DFT results

[r2SCAN+rVV10] (2×1) phase of H-covered Si(001), neutral C atom on Si's site, A = 2.36 nm² per surface cell (remark: this method missed its lab check): E(top layer) − E(layer 9) = -0.94 eV, segregation energy from layer 9 to layer 2, negative if favorable = -0.49 eV, energy change on moving the atom from the ninth to the third layer, between dimer rows = 0.44 eV, energy of the atom in the third layer under a dimer row relative to the ninth layer = -0.60 eV, energy change on moving the atom from the ninth to the fourth layer, between dimer rows = 0.28 eV, ΔE_seg (L9 → L4, sub-dimer-row site), <0 favourable = -0.44 eV
[r2SCAN+rVV10] H-covered Si(001)-2×1, strained by −1.5% in its plane, neutral As atom on Si's site, 2.29 nm² cell (remark: this method missed its lab check): E(top layer) − E(layer 9) = 0.43 eV, segregation energy from layer 9 to layer 2, negative if favorable = 0.05 eV, energy change on moving the atom from the ninth to the third layer, between dimer rows = 0.18 eV, energy of the atom in the third layer under a dimer row relative to the ninth layer = -0.01 eV, energy change on moving the atom from the ninth to the fourth layer, between dimer rows = 0.09 eV, ΔE_seg (L9 → L4, sub-dimer-row site), <0 favourable = 0.00 eV
[HSE06-D3(BJ)//r2SCAN+rVV10] clean silicon (001) 2×1 surface under an equibiaxial in-plane strain of −1.5%, neutral Sn atom on Si's site, A = 2.29 nm² per surface cell (remark: r2SCAN+rVV10 missed its lab check): E(top layer) − E(layer 9) = -1.00 eV, segregation energy from layer 9 to layer 2, negative if favorable = -0.26 eV, energy change on moving the atom from the ninth to the third layer, between dimer rows = -0.30 eV, energy of the atom in the third layer under a dimer row relative to the ninth layer = -0.02 eV, energy change on moving the atom from the ninth to the fourth layer, between dimer rows = -0.25 eV, ΔE_seg (L9 → L4, sub-dimer-row site), <0 favourable = 0.15 eV
[r2SCAN+rVV10] H-terminated Si(001)-(2×1) under −1.5% biaxial strain, neutral P atom on Si's site, A = 2.29 nm² per surface cell (remark: this method missed its lab check): E(top layer) − E(layer 9) = 0.26 eV, segregation energy from layer 9 to layer 2, negative if favorable = 0.00 eV, energy change on moving the atom from the ninth to the third layer, between dimer rows = 0.28 eV, energy of the atom in the third layer under a dimer row relative to the ninth layer = -0.11 eV, energy change on moving the atom from the ninth to the fourth layer, between dimer rows = 0.17 eV, ΔE_seg (L9 → L4, sub-dimer-row site), <0 favourable = -0.08 eV
[r2SCAN+rVV10] H-covered Si(001)-2×1, strained by −3.0% in its plane, neutral Ge atom on Si's site, 2.22 nm² cell (remark: this method missed its lab check): E(top layer) − E(layer 9) = 0.08 eV, segregation energy from layer 9 to layer 2, negative if favorable = -0.01 eV, energy change on moving the atom from the ninth to the third layer, between dimer rows = -0.02 eV, energy of the atom in the third layer under a dimer row relative to the ninth layer = 0.01 eV, energy change on moving the atom from the ninth to the fourth layer, between dimer rows = -0.03 eV, ΔE_seg (L9 → L4, sub-dimer-row site), <0 favourable = 0.03 eV
[rev-vdW-DF2//r2SCAN+rVV10] clean Si(001)-2×1, neutral N atom on Si's site, 2.36 nm² cell (remark: r2SCAN+rVV10 missed its lab check; includes a rearrangement of the surface): E(top layer) − E(layer 9) = -2.18 eV, energy change on moving the atom from the ninth to the third layer, between dimer rows = 0.07 eV, energy of the atom in the third layer under a dimer row relative to the ninth layer = -1.41 eV, energy change on moving the atom from the ninth to the fourth layer, between dimer rows = 0.03 eV, ΔE_seg (L9 → L4, sub-dimer-row site), <0 favourable = -1.41 eV, energy of the atom in the sixth layer relative to the ninth layer = -0.11 eV
[RPBE//r2SCAN+rVV10] clean Si(001)-2×1, neutral Al atom on Si's site, 2.36 nm² cell (remark: r2SCAN+rVV10 missed its lab check; may include the trapping of the dopant's carrier): E(top layer) − E(layer 9) = -1.07 eV, segregation energy from layer 9 to layer 2, negative if favorable = -0.61 eV, energy change on moving the atom from the ninth to the third layer, between dimer rows = -0.39 eV, energy change on moving the atom from the ninth to the fourth layer, between dimer rows = -0.21 eV, energy of the atom in the sixth layer relative to the ninth layer = -0.01 eV
[r2SCAN+rVV10] clean Si(001)-2×1, neutral Ga atom on Si's site, 2.36 nm² cell (remark: this method missed its lab check; may include the trapping of the dopant's carrier): E(top layer) − E(layer 9) = -1.23 eV, segregation energy from layer 9 to layer 2, negative if favorable = -0.59 eV, energy change on moving the atom from the ninth to the third layer, between dimer rows = -0.43 eV, energy of the atom in the third layer under a dimer row relative to the ninth layer = -0.64 eV, energy change on moving the atom from the ninth to the fourth layer, between dimer rows = -0.28 eV, energy of the atom in the sixth layer relative to the ninth layer = -0.09 eV
[rev-vdW-DF2//r2SCAN+rVV10] H-terminated Si(001)-(2×1) under +3.0% biaxial strain, neutral Sb atom on Si's site, A = 2.51 nm² per surface cell (remark: r2SCAN+rVV10 missed its lab check): E(top layer) − E(layer 9) = 0.26 eV, segregation energy from layer 9 to layer 2, negative if favorable = -0.12 eV, energy change on moving the atom from the ninth to the third layer, between dimer rows = -0.14 eV, energy of the atom in the third layer under a dimer row relative to the ninth layer = 0.07 eV, energy change on moving the atom from the ninth to the fourth layer, between dimer rows = -0.11 eV, ΔE_seg (L9 → L4, sub-dimer-row site), <0 favourable = 0.09 eV
[HSE06-D3(BJ)//r2SCAN+rVV10] H-covered Ge(001)-2×1, neutral As atom on Ge's site, 1.28 nm² cell (remark: r2SCAN+rVV10 missed its lab check): E(top layer) − E(layer 9) = 0.09 eV, segregation energy from layer 9 to layer 2, negative if favorable = -0.17 eV, energy change on moving the atom from the ninth to the third layer, between dimer rows = 0.00 eV, energy of the atom in the third layer under a dimer row relative to the ninth layer = -0.17 eV, energy change on moving the atom from the ninth to the fourth layer, between dimer rows = 0.00 eV, ΔE_seg (L9 → L4, sub-dimer-row site), <0 favourable = -0.08 eV